Calculated properties

| formula | space group | case | functional | remark | γ_surf [J m⁻²] |
|---|---|---|---|---|---|
| AgBr₂Cu(112̄0) surface | R3m, no. 160 | 8.1 Å thick film | PET-OMAD-S (machine-learned potential) | - | 0.06 |
| GaAlP2 | P3m1 | (11-20) surface, 5.8 Å film | PBE | - | 0.79 |
| D022-TiGa3 | I4/mmm | (100) surface, 7.6 Å film | PBE+rVV10L | doubtful: it includes the strain energy of another functional's geometry | 1.68 |
| PtAgCu2 | Pmm2 | (110) surface, 8.8 Å film | PBEsol | - | 1.40 |